compound & space group & functional & remark & energy of mixing ΔE$_{mix}$ (reference states: AlBNAs and AlBNP, both in space group P$\bar{6}$m2) [meV per atom] \\
\hline
Al$_4$B$_4$N$_4$AsP$_3$ & P$\bar{6}$m2, No. 187 & r2SCAN+rVV10 & doubtful: it includes the strain energy of another functional's geometry & -3.315 \\
Al4B4N4As3P & P-6m2 & PET-OMAD-S (machine-learned potential) & doubtful: it includes the strain energy of another functional's geometry & -3.777 \\